Calculated properties

r2SCAN+rVV10 predicts that a free-standing cubic (P-43m) ZrO₂(111) slab with 5 cation layers (under -4.5% in-plane biaxial strain, no adsorbates, symmetry fixed) (remark: not checked against measurements) has an in-plane normal stress of the equally strained bulk along the 6.89 Å lattice vector (positive in tension) of -10.73 GPa, an in-plane σ_bulk perpendicular to the 6.89 Å cell edge at the same strain (σ > 0 in tension) of -10.76 GPa and a magnitude of σxy in the identically strained bulk (x along the 6.89 Å cell edge, y in-plane) of 0.03 GPa.